{"formula": "dehydroxylated pyrophyllite (Al2Si4O11)", "xc": "HSE06", "computed E_g [eV]": 6.13}
{"formula": "BaFeAlSe4", "sg": "P1", "xc": "r2SCAN+rVV10", "maximum on-site magnetic moment [μB]": 3.49, "J_s [T]": 0.00}
{"formula": "RbLiMnO2", "sg": "Amm2", "xc": "r²SCAN", "net spin moment [Bohr magnetons per atom]": 0.00}
{"formula": "FrFeF3", "sg": "C2221", "xc": "r2SCAN+U", "crystallographic density D_x [g/cm3]": 6.37, "formation energy ΔE_cp relative to the most competing phases [meV/atom]": -6}
{"formula": "LiCrGeO4", "sg": "P-4m2", "xc": "HSE06", "net spin moment [Bohr magnetons per atom]": 0.00}
{"formula": "KBaMoF6", "sg": "Cmcm", "xc": "PBE", "maximum on-site magnetic moment [μB]": 1.60, "J_s [T]": 0.00, "energy advantage of parallel spin alignment over the best alternative arrangement [meV per magnetic atom]": -122}
{"formula": "Ti2ReIr", "sg": "Fm-3m", "xc": "r²SCAN", "shear modulus G [GPa]": 132, "E-modulus [GPa]": 337}
{"formula": "SbBO3", "sg": "P21/c", "case": "NSP calculation", "xc": "r²SCAN", "heat of formation [eV/atom]": -1.91}